MACE-MPA-0 (machine-learned potential) gives NbMoSi4C6 (P3m1) a heat of formation of -0.01 eV atom⁻¹.

DFT-LDA gives Ga3TeSe2 (Cm) (remark: doubtful: it includes the strain energy of another functional's geometry) a heat of formation of -0.45 eV atom⁻¹.

GGA-PBEsol predicts that tetragonal GaBiAg₂Te₄ (I4̄, No. 82) (remark: without LO-TO splitting) has an ω_max(Γ) of 187 1/cm.

DFT-LDA gives tetragonal Ca₅S₄Se (I4/mmm, No. 139) a heat of formation of -2.30 eV atom⁻¹.

PET-OMat-S (machine-learned potential) predicts that Ta2Nb2AsP3 (Cm) has a bulk modulus K of 189 GPa.

GGA-PBEsol gives orthorhombic Al₃Fe₃Pt₂RuTi₃ (Imm2, No. 44) a theoretical density of 9.291 g/cm^3, an avg. NN distance rNN of 2.547 Å, an a of 4.171 Å, a unit-cell edge length b of 12.52 Å, a c-axis lattice parameter of 6.048 Å and a mean Ru–neighbor distance (8 nearest neighbors) of 2.540 Å.

HISS gives rhombohedral Hg₃Cd₂Te₅ (R3m, No. 160) an average electron effective mass of 0.05 m_e.

HSEsol predicts that hexagonal Co₂Y₂Te (P6̄m2, No. 187) (remark: doubtful) has a lowest optical-branch frequency at the BZ center (negative for an imaginary mode) of -43.56 1/cm.

r²SCAN predicts that triclinic Zn₆Se₂TeS₃ (P1, No. 1) (remark: without LO-TO splitting) has an ω_max(Γ) of 313 1/cm.

In experiments on V2CGe (P63/mmc), the resistivity is 36 μΩ cm (300 K). r²SCAN predicts that hexagonal V₂CGe (P6₃/mmc, No. 194) has a resistivity ρ at 300 K of 29.5 μΩ·cm.

MACE-MPA-0 (machine-learned potential) gives Cr2Ni3Pt3 (Fmmm) a Hill-averaged shear modulus GH of 104.3 GPa, a Hill Young's modulus EH of 266.7 GPa, an ω_max(Γ) of the simulation cell of 245.2 1/cm, an excess enthalpy over a mechanical mixture of Pm3̄m CrPt₃ and Pm3̄m CrNi₃ of -31.77 meV atom⁻¹, a Voigt-Reuss-Hill Poisson ratio ν_VRH of 0.279 and a longitudinal acoustic velocity (polycrystalline average) of 5.033 km s⁻¹.

MACE-MPA-0 (machine-learned potential) gives K2YO6Br (Fm-3m) an average volume per atom of 13.7 Å³/atom.

r²SCAN predicts that hexagonal IrNbGe (P6̄m2, No. 187) has a resistivity ρ at 300 K of 24.3 μΩ·cm.

TASK gives cubic Cd₃SrO₄ (Pm3̄m, No. 221) (on the lattice of Cd3HgO4) a theoretical electronic band gap of 1.06 eV.

PET-OMat-S (machine-learned potential) gives tetragonal TiHgCu₂S₄ (I4̄2m, No. 121) a lowest optical-branch frequency at the BZ center (negative for an imaginary mode) of 47.11 1/cm.

r²SCAN gives PbSn3Se3S (Amm2) an ω_max(Γ) of the simulation cell of 189.2 1/cm.

GGA-PBEsol predicts that monoclinic In₈P₃As₄Sb (Pm, No. 6) (remark: without LO-TO splitting) has an ω_max(Γ) of 313 1/cm.

GGA-PBEsol predicts that tetragonal BiGa₂Rh₄Nb₄Sb (I4̄, No. 82) has a bulk modulus K of 172 GPa.

SOGGA11 gives CaTaIr2Al (I-4m2) an average volume per atom of 19.9 Å³/atom.

r2SCAN+rVV10 gives rhombohedral Ge₂GaSbSe₅ (R3m, No. 160) a theoretical electronic band gap of 0.00 eV.

PBEsol+SOC predicts that hexagonal Ru₄Mo₃V (P6̄m2, No. 187) has a density of states within about 0.2 eV of the Fermi energy of 1.102 states/eV per atom, a max. atomic spin moment ms of 0.543 μB and a maximum absolute local orbital moment of 0.014 μB.

HSE predicts that monoclinic Zn₂Mg₂Se₃S (Pc, No. 7) has an average volume per atom of 23.9 Å³/atom.

MACE-MPA-0 (machine-learned potential) gives hexagonal Pd₆Ge₂S (P6̄2m, No. 189) (remark: doubtful: it relaxed to a cell whose proportions differ from the given one's by over 8%) a Hill-averaged shear modulus GH of 21.54 GPa, a Hill Young's modulus EH of 61.32 GPa, a second-order elastic constant C11 of 180.4 GPa, a second-order elastic constant C12 of 145.4 GPa, a second-order elastic constant C13 of 128.8 GPa and a second-order elastic constant C33 of 123.7 GPa.

PET-OMat-S (machine-learned potential) gives tetragonal ZnLa₂O₂ (I4/mmm, No. 139) (remark: without LO-TO splitting) an ω_max(Γ) of 380 1/cm.